DFT results

[PBE] HfSi7C8 [P3m1]: mass density = 4.386 g/cm3, average nearest-neighbor distance = 1.914 Å, a-axis length = 3.143 Å, lattice constant c = 20.86 Å, mean Hf-site bond distance (CN = 4) = 2.111 Å
[PBE] BiSbS3 [Cc]: mass density = 4.833 g/cm3, average nearest-neighbor distance = 2.543 Å, a-axis length = 10.43 Å, length of lattice vector b = 8.298 Å, lattice constant c = 6.982 Å, β angle of the conventional unit cell = 103.9 °
[PBE] Sc2PtPd [Fm-3m]: mass density = 8.981 g/cm3, average nearest-neighbor distance = 2.864 Å, a-axis length = 6.615 Å, mean Pd-site bond distance (CN = 8) = 2.864 Å
[LDA] Li2TaVO6 [C2/m]: mass density = 5.357 g/cm3, average nearest-neighbor distance = 1.898 Å, a-axis length = 4.850 Å, length of lattice vector b = 9.241 Å, lattice constant c = 9.696 Å, β angle of the conventional unit cell = 102.8 °
[PBE] CoPtAl2 [P4/mmm]: mass density = 9.665 g/cm3, average nearest-neighbor distance = 2.547 Å, a-axis length = 3.000 Å, lattice constant c = 5.881 Å, mean Pt-site bond distance (CN = 8) = 2.654 Å
[PBEsol] SnO2 [P3121]: mass density = 5.068 g/cm3, average nearest-neighbor distance = 1.956 Å, a-axis length = 5.230 Å, lattice constant c = 6.254 Å, mean Sn-site bond distance (CN = 4) = 1.961 Å; vs expt.: SnO2 (P42/mnm): density 6.95 g/cm³ (298 K)
[PBEsol] CdMg3S4 [P3m1]: mass density = 2.823 g/cm3, average nearest-neighbor distance = 2.454 Å, a-axis length = 4.034 Å, lattice constant c = 26.17 Å, mean Mg-site bond distance (CN = 4) = 2.453 Å
[PBE] GaSn [Pm-3m]: mass density = 6.604 g/cm3, average nearest-neighbor distance = 3.134 Å, a-axis length = 3.619 Å, smallest separation between any tin atom and another atom = 3.134 Å
[PBEsol] ScSn2TaO6 [Pmm2]: mass density = 6.837 g/cm3, average nearest-neighbor distance = 2.025 Å, a-axis length = 3.985 Å, length of lattice vector b = 5.787 Å, lattice constant c = 5.891 Å, mean radius of the first coordination shell around the tin site = 2.427 Å
[r2SCAN+D3(BJ)] ZrSe2 [Pca21]: mass density = 6.008 g/cm3, average nearest-neighbor distance = 2.646 Å, a-axis length = 6.704 Å, length of lattice vector b = 6.380 Å, lattice constant c = 6.440 Å, smallest separation between any zirconium atom and another atom = 2.597 Å; vs expt.: ZrSe2 (hexagonal, P-3m1): density 5.48 g/cm³
[PBEsol] CdMg5Sb4 [P-42m]: mass density = 4.124 g/cm3, average nearest-neighbor distance = 2.857 Å, a-axis length = 6.598 Å, lattice constant c = 6.669 Å, mean radius of the first coordination shell around the magnesium site = 2.992 Å
[PBEsol] W6PtCu [Pm-3]: mass density = 18.73 g/cm3, average nearest-neighbor distance = 2.529 Å, a-axis length = 4.943 Å, mean Cu-site bond distance (CN = 12) = 2.758 Å
[rev-vdW-DF2] Sc4SeTe5 [R-3m]: mass density = 5.284 g/cm3, average nearest-neighbor distance = 2.853 Å, a-axis length = 4.038 Å, lattice constant c = 59.87 Å, mean Sc-site bond distance (CN = 6) = 2.886 Å
[PBE] InAlO3 [R3]: mass density = 5.433 g/cm3, average nearest-neighbor distance = 1.970 Å, a-axis length = 5.146 Å, lattice constant c = 15.18 Å
[PBEsol] Ca2CdZnO4 [Pmm2]: mass density = 5.403 g/cm3, average nearest-neighbor distance = 2.258 Å, a-axis length = 3.275 Å, length of lattice vector b = 4.691 Å, lattice constant c = 6.440 Å, mean Ca-site bond distance (CN = 6) = 2.343 Å
[PBEsol] Mn2SeTe [R3m], ferromagnetic (10-10) planes stacked antiferromagnetically: mass density = 5.178 g/cm3, average nearest-neighbor distance = 2.499 Å
[PBEsol] half-Heusler MgCuSb [F-43m], (001) plane strained biaxially by +1.5%: mass density = 5.836 g/cm3, average nearest-neighbor distance = 2.686 Å, d_min(Mg–first shell) = 2.686 Å, distance from magnesium to the furthest atom in its first coordination sphere = 2.686 Å, out-of-plane strain ε_⊥ for the (001) orientation = -1.235 %
[PBE] NbOTe [Cmmm]: mass density = 6.943 g/cm3, average nearest-neighbor distance = 2.319 Å, a-axis length = 6.791 Å, length of lattice vector b = 10.10 Å, lattice constant c = 3.299 Å, mean Te-site bond distance (CN = 3) = 2.788 Å
[PBEsol] Co3Pt3Al2 [Fmmm]: mass density = 13.07 g/cm3, average nearest-neighbor distance = 2.589 Å, a-axis length = 7.167 Å, length of lattice vector b = 7.478 Å, lattice constant c = 7.738 Å, mean Pt-site bond distance (CN = 12) = 2.639 Å
[PBEsol] Mn3Ga [Pm-3n]: mass density = 8.783 g/cm3, average nearest-neighbor distance = 2.296 Å, a-axis length = 4.460 Å, mean Mn-site bond distance (CN = 14) = 2.591 Å; vs expt.: Mn3Ga (tetragonal, I4/mmm): density 7.184 g/cm³ (300 K, from X-ray cell)
[PBEsol] cubic CoGe: mass density = 9.166 g/cm3, average nearest-neighbor distance = 2.361 Å, a-axis length = 4.568 Å, mean Co-site bond distance (CN = 13) = 2.613 Å; vs expt.: a = 4.637 Å (FeSi type (B20)); CoGe (Ni3Sn4 type, C2/m): density 8.24 g/cm³ (pycnometric)
[rev-vdW-DF2] WVMo2Te8 [P3m1]: mass density = 7.910 g/cm3, average nearest-neighbor distance = 2.725 Å, a-axis length = 3.546 Å, lattice constant c = 27.91 Å, mean V-site bond distance (CN = 6) = 2.695 Å
[PBE] SnSi [Pmma]: mass density = 4.412 g/cm3, average nearest-neighbor distance = 2.540 Å, a-axis length = 4.212 Å, length of lattice vector b = 4.293 Å, lattice constant c = 6.111 Å, mean Sn-site bond distance (CN = 4) = 2.707 Å
[PBEsol] Zr3HfO8 [R-3m]: mass density = 7.456 g/cm3, average nearest-neighbor distance = 2.183 Å, a-axis length = 3.575 Å, lattice constant c = 35.03 Å, mean Hf-site bond distance (CN = 8) = 2.178 Å